First-principles data

At the HSE06 on r²SCAN geometries level, a Ga atom (bonded to 5 O; to 4 O without the defect; 2.50 Å from the defect) at interstitial H (charge +1; as a hydroxyl; nearest metals Ga at 2.3 Å, Zn at 2.4 Å, Ga at 2.5 Å, Ga at 2.5 Å and Zn at 2.6 Å) in amorphous Ga-Zn-O with Ga:Zn = 2:1 (remark: such values missed their lab check; a learned potential made the glass) shows a quadrupole interaction constant C_Q of the ⁷¹Ga nucleus of -16.0 MHz.

According to r²SCAN, a Ga atom (bonded to 5 O; 2.66 Å from the defect) at an O vacancy with one H 3.0 Å away (charge +1; as H on metal; the missing O was bonded to 2 In and 2 Ga; the metals nearest to the vacant site are In at 2.2 Å, Ga at 2.4 Å, Ga at 2.4 Å, In at 2.8 Å and Ga at 3.4 Å) in amorphous In-Ga-O with In:Ga = 1:1 (remark: such values missed their lab check; a learned potential made the glass; the sign means little, as η is near 1) has a quadrupole interaction constant C_Q of the ⁷¹Ga nucleus of 13.5 MHz and an asymmetry parameter η of the electric field gradient tensor of 0.90.

According to HSE06 on r²SCAN geometries, a Ga atom (bonded to 5 O; 3.27 Å from the defect) at an O vacancy holding one H (charge +1; as H on metal; the missing O was bonded to 1 Ga and 3 Zn; nearest metals Zn at 2.0 Å, Zn at 2.0 Å, Ga at 2.1 Å, Zn at 2.1 Å and Ga at 3.2 Å) in amorphous Ga-Zn-O with Ga:Zn = 1:1 (remark: such values missed their lab check; a learned potential made the glass) has a quadrupole interaction constant C_Q of the ⁷¹Ga nucleus of -25.2 MHz.

At the r²SCAN level, a Ga atom (bonded to 5 O; to 4 O without the defect; 3.62 Å from the defect) at an O vacancy holding one H (charge +1; as H on metal; the missing O was bonded to 3 Ga; nearest metals Ga at 1.5 Å, Ga at 1.9 Å, Ga at 3.4 Å, Ga at 3.6 Å and Ga at 3.6 Å) in amorphous In-Ga-O with In:Ga = 1:5 (remark: such values missed their lab check; a learned potential made the glass; includes a lasting rearrangement of the glass) shows a quadrupole interaction constant C_Q of the ⁷¹Ga nucleus of 10.7 MHz and an asymmetry parameter η of the electric field gradient tensor of 0.71.